K2RuF2Cl4 in No. 12, rubidium on the potassium site, 1 in every 8 substituted by DFT (PBEsol) => unit-cell edge length a 11.11 Å, lattice parameter b 6.955 Å, c lattice constant 6.888 Å, avg. dopant–NN distance 2.845 Å, atomic volume change ΔΩ/Ω_0 1.179 %
rock-salt strontium sulfide in Fm3̄m, (110)-oriented surface, film thickness 8.4 Å by hybrid DFT (HSE06) => calculated minimum direct band gap 3.116 eV; vs experiment: bulk SrS (NaCl structure, Fm-3m): smallest direct gap = 4.83 eV (2 K, at X)
O₆SnSr₂Zr in P2₁/c by SG4 (remark: doubtful) => orientationally averaged effective hole mass (harmonic average) 2.450 m_0
gallium arsenate in C222₁, (110)-oriented surface, film thickness 10.0 Å by optPBE-vdW (remark: doubtful: it includes the strain energy of another functional's geometry) => surface energy γ 0.82 J m⁻²